Computed values

r2SCAN+rVV10 with HSE06 band edges predicts that Pd4Se(100) on SrF2(110) (remark: this method failed a lab check: a barrier's change between two metals on one substrate) has an n-SBH of 3.76 eV and a p-SBH of 5.31 eV.

r2SCAN+rVV10 with HSE06 band edges gives Fm-3m Pt(110) on P4mm BaTiO3(100), fit 3 (remark: this method failed a lab check: a barrier's change between two metals on one substrate) an n-SBH of 0.566 eV and a p-SBH of 2.72 eV.

r2SCAN+rVV10 with HSE06 band edges predicts that PtTe2/1L-MoTe2 (remark: this method failed a lab check: a barrier's change between two contacts, against spectra) has an n-SBH of 0.577 eV and a p-SBH of 0.799 eV.

r2SCAN+rVV10 with HSE06 band edges predicts that TaB(010) on B6As(10-11) (remark: this method failed a lab check: a barrier's change between two metals on one substrate) has an n-SBH of 1.41 eV and a p-SBH of 1.98 eV.